DFT results

## wurtzite GaN, Na-on-Ga substitution, charge +1, spin 3/2, about C3v symmetry, nucleus: Ga with 4 N at 1.92 to 1.96 Å, 1.96 Å from the atom with the most spin, mean of 3 alike
PBEsol on HSE06 geometries results
remark: the isotropic part lacks core polarization
isotropic ⁶⁹Ga hyperfine coupling a: -24.5 MHz
axial ⁶⁹Ga hyperfine coupling b (A∥ = a + 2b): 0.90 MHz